{"compound": "cubic ordered Ga0.875Al0.125Sb", "space_group": "F-43m", "method": "HSE06 with spin-orbit coupling", "SOC-induced band gap narrowing (HSE06) [eV]": 0.24}
{"compound": "hexagonal Cs-Mg-Bi compound CsMgBi", "space_group": "P63/mmc", "method": "HSE06 with spin-orbit coupling", "SOC-induced band gap narrowing (HSE06) [eV]": 0.63}
{"compound": "tetragonal Bi2O2Te", "space_group": "I4/mmm", "method": "HSE06 with spin-orbit coupling", "SOC-induced band gap narrowing (HSE06) [eV]": 0.25}
{"compound": "tetragonal AlZnHgCuTe4", "space_group": "I-4", "method": "HSE06 with spin-orbit coupling", "SOC-induced band gap narrowing (HSE06) [eV]": 0.27}